Simulation summary

Zn$_{2}$RhF$_{8}$ (C2/m)
functional: r2SCAN meta-GGA
44 component of the elastic stiffness tensor in Voigt notation: 22.0 GPa
55 component of the elastic stiffness tensor in Voigt notation: 17.2 GPa
66 component of the elastic stiffness tensor in Voigt notation: 18.8 GPa
15 component of the elastic stiffness tensor in Voigt notation: 10.2 GPa
25 component of the elastic stiffness tensor in Voigt notation: -1.5 GPa
35 component of the elastic stiffness tensor in Voigt notation: -1.4 GPa

CaFe2O4-type CaCo$_{2}$O$_{4}$
functional: r²SCAN+U
B/G ratio: 1.62
longitudinal acoustic velocity: 8.36 km/s
S-wave velocity V$_{S}$: 4.87 km/s
mean sound speed: 5.40 km/s
Debye characteristic temperature: 763 K
minimal lattice thermal conductivity (k$_{min}$): 2.3 W/mK